First-principles data

tetragonal Ga$_4$PAs$_2$Sb [I$\bar{4}$] by TASK => CBM effective mass 0.09 m_0
cubic BaNaAs [F$\bar{4}$3m] by r2SCAN meta-GGA => CBM effective mass 0.23 m_0
tetragonal ZnFr$_2$F$_4$ [I4/mmm] by r2SCAN meta-GGA => CBM effective mass 0.37 m_0
monoclinic CdCa$_2$I$_2$Br$_4$ [C2/m] by r²SCAN+D3(BJ) => CBM effective mass 0.43 m_0